When GeH4 adsorbate on a clean TiO2(101) substrate (anatase phase) (not dissociated, surface concentration 0.86E14 cm-2) is calculated with r²SCAN+rVV10, the distortion energy of the surface on adsorption is 0.02 eV, the deformation energy of the adsorbate is 0.01 eV, the interaction energy of the deformed adsorbate and surface is -0.37 eV, the non-local van der Waals contribution to the adsorption energy is -0.16 eV, the change in vibrational zero-point energy (ZPE) due to adsorption is 0.03 eV and the highest harmonic vibrational frequency of the adsorbate is 2204 cm⁻¹. We ran r²SCAN+rVV10 on HCl on the diamond (100) (2×1) reconstructed surface with each dimer atom capped by one H (not dissociated, surface concentration 0.99E14 cm-2) and found that its distortion energy of the surface on adsorption is 0.00 eV, its deformation energy of the adsorbate is 0.00 eV, its interaction energy of the deformed adsorbate and surface is -0.17 eV, its non-local van der Waals contribution to the adsorption energy is -0.10 eV, its change in vibrational zero-point energy (ZPE) due to adsorption is 0.02 eV and its highest harmonic vibrational frequency of the adsorbate is 2903 cm⁻¹.